the rubidium gold tin sulfide Rb2Au2SnS4 (P-1, No. 2) was studied in r2SCAN+rVV10, where its mean Bader charge on rubidium atoms equals 0.83 e, its mean Bader charge on gold atoms equals 0.03 e, its mean Bader charge on tin atoms equals 1.58 e and its mean Bader charge on sulfur atoms equals -0.83 e.
CsBePO4 (Pnma) was studied in r²SCAN, where its energy separation ΔE to the next valence band equals 0.00 eV.
the Sc-Hf-Fe-Ru compound ScHfFeRu (P4mm, No. 99) was studied in r²SCAN, where its mean Bader charge on scandium atoms equals 1.45 e, its mean Bader charge on hafnium atoms equals 1.35 e, its mean Bader charge on iron atoms equals -1.16 e and its mean Bader charge on ruthenium atoms equals -1.64 e.
Within r²SCAN, the Np-Pt compound NpPt (Cmcm, No. 63) is found to have a minimum neptunium–platinum bond distance d_min of 2.93 angstrom.
Within r²SCAN, the Y-Au-In compound Y3Au2In9 (Immm, No. 71) is found to have a CIE L* of 82, an a* of 2, a color parameter b* of -2 and a CIE 1976 a,b chroma of 3.
Within r2SCAN+rVV10, the cesium lanthanum bromide Cs3La2Br9 (R-3c, No. 167) is found to have an occupied Br 4p band center relative to the valence band maximum of -1.05 eV.
Within r²SCAN, the potassium silver hydride KAgH2 (I-42d, No. 122) is found to have a hole effective mass in the ab plane of 0.91 mₑ and a c-axis hole mass mh,c of 0.35 mₑ.
Within r2SCAN+rVV10, Cs3ICl2 (P-3m1, No. 164) is found to have a hole effective mass in the ab plane of 3.7 mₑ.